Computed values

rVV10 run on PtMoSe4 [P2/m] finished: ⟨d⟩ from the Mo site to its 6 NNs = 2.591 Å